DFT results

ordered ScOBr0.5Cl0.5 [Pmm2, no. 25] by r²SCAN => m_h* (Fröhlich model) 3.0 m0, Frohlich mass (electron) 3.0 m0
ordered Zr0.5Ti0.5O2 [P2/c, no. 13] by r²SCAN => m_h* (Fröhlich model) 2.4 m0, Frohlich mass (electron) 3.0 m0
CuMg2InS4 [I-42m, no. 121] by r²SCAN => m_h* (Fröhlich model) 2.1 m0, Frohlich mass (electron) 0.23 m0
breyite (CaSiO3) by r²SCAN => m_h* (Fröhlich model) 4.9 m0, Frohlich mass (electron) 0.50 m0
Ga7AlP8 [F-43m] by r²SCAN => m_h* (Fröhlich model) 0.48 m0, Frohlich mass (electron) 0.39 m0
ordered In0.125Ga0.875As [F-43m, no. 216] by r²SCAN => m_h* (Fröhlich model) 0.39 m0, Frohlich mass (electron) 0.044 m0
zinc-blende ZnS by r²SCAN => m_h* (Fröhlich model) 0.76 m0, Frohlich mass (electron) 0.20 m0
Ag3AuSe2 [I4132] by r²SCAN => m_h* (Fröhlich model) 0.88 m0, Frohlich mass (electron) 0.17 m0
zinc-blende MgTe by r²SCAN => m_h* (Fröhlich model) 1.1 m0, Frohlich mass (electron) 0.19 m0
Nb2Se9 [P-1, no. 2] by r²SCAN => m_h* (Fröhlich model) 3.0 m0, Frohlich mass (electron) 1.5 m0
ScAl7N8 [Cm] by r²SCAN => m_h* (Fröhlich model) 3.5 m0, Frohlich mass (electron) 0.32 m0
orthorhombic perovskite SrHfO3 [Pnma, no. 62] by r²SCAN => m_h* (Fröhlich model) 8.0 m0, Frohlich mass (electron) 0.76 m0
scheelite-type LiBiF4 by r²SCAN => m_h* (Fröhlich model) 4.6 m0, Frohlich mass (electron) 1.8 m0
CdZn2O3 [Cc, no. 9] by r²SCAN => m_h* (Fröhlich model) 1.5 m0, Frohlich mass (electron) 0.13 m0
ordered Mg0.5Zn0.5Se [Pmc2_1, no. 26] by r²SCAN => m_h* (Fröhlich model) 1.2 m0, Frohlich mass (electron) 0.18 m0
Ba2PdHfO6 [Fm-3m] by r²SCAN => m_h* (Fröhlich model) 3.6 m0, Frohlich mass (electron) 0.67 m0
zinc-blende CdS [F-43m] by r²SCAN => m_h* (Fröhlich model) 0.80 m0, Frohlich mass (electron) 0.15 m0
MgHf2O5 [Cmcm, no. 63] by r²SCAN => m_h* (Fröhlich model) 2.0 m0, Frohlich mass (electron) 0.53 m0